DFT results

Calculations on an O atom (bonded to 3 In and 1 Zn; 2.52 Å from the defect) at an O vacancy holding one H (charge -1; as H on metal; the missing O was bonded to 2 In, 1 Ga and 1 Zn; nearest metals In at 2.1 Å, Ga at 2.1 Å, Zn at 2.2 Å, In at 2.3 Å and Zn at 3.3 Å) in InGaZnO$_{4}$ in the amorphous phase with LAK on r2SCAN geometries (remark: such values missed their lab check; a learned potential made the glass; it may ionize in a larger cell; metals trap two of the electrons, and in HSE06 such forms are almost never as stable as charge +1; the sign means little, as η is near 1) yield a quadrupole coupling C_Q of ¹⁷O of 1.02 MHz.